Calculated properties

## Nb2Os3Sn2 (R3m)
HSE06 results
calculated direct band gap: 1.477 eV